We ran HSEsol on rhombohedral Al1 Bi2 Fe1 O6 [R3] (+3% uniaxial strain along [0001]) (remark: not the ground state) and found that its computed band gap is 3.2 eV.

When SnMgS2 [P4mm] is calculated with HSE06@PBE, the computed band gap is 1.2 eV.

We ran LDA (VWN) on trigonal Ga2 Ge2 Te5 [P-3m1] (at 2 GPa) and found that its computed band gap is 0.0 eV.

We ran DFT (PBEsol) on rhombohedral LiBiO3 (lithium bismuthate) [R-3c] and found that its computed band gap is 0.6 eV. Experimentally, LiBiO3 (Pccn) has an optical gap of 1.63 eV (diffuse reflectance).

We ran HSE06@PBE on thortveitite-type indium disilicate (-1.2% uniaxial strain along [100]) and found that its computed band gap is 4.7 eV.

When NbAg [P-6m2] is calculated with DFT (r2SCAN), the computed band gap is 0.0 eV.

We ran HSE06@PBE on orthorhombic Al2 Hf1 O6 Pb1 [Imm2] and found that its computed band gap is 4.5 eV.

When a sheet of Pt2 S1 Se5 Sn1 is calculated with DFT (PBEsol) (remark: doubtful: the k-points may have missed a band edge, or a crossing of bands), the computed band gap is 1.0 eV.